Calculated properties

r2SCAN+D4 predicts that C2H5O2N in P32 has a strongest infrared line of 2927 cm⁻¹, a strength of the strongest infrared line of 1949 km/mol per formula unit, a strength per volume of all the infrared lines of 94.91 km/mol per Å³, a share of the strongest infrared line in the strength of all of 27 % and a highest vibration at Γ, without the longitudinal shift of 3229 cm⁻¹. DFT (r2SCAN) predicts that ScTiTaO₆ in P4₂nm (remark: with a line 94% as strong at 230 cm⁻¹) has a strongest infrared line of 184 cm⁻¹.